Simulation summary

FeO8Sb2V (space group Imm2)
functional: r²SCAN+U
magnetic moment: 0.2 μB per atom

AuBa2Bi6Pt (space group Fm-3m)
functional: r²SCAN+rVV10
magnetic moment: 0.0 μB per atom